Crystal; Space group; Theory; net magnetization [Bohr magnetons per atom]
Au2PtF8; P-1, triclinic; r²SCAN+rVV10; 0.00
FeTi(PO4)2; P21/m; r²SCAN+U; 0.00
Ir3Co; P6_3/mmc, hexagonal; r2SCAN meta-GGA; 0.85
Sn2V5Ti; P-4m2, tetragonal; r2SCAN meta-GGA; 0.11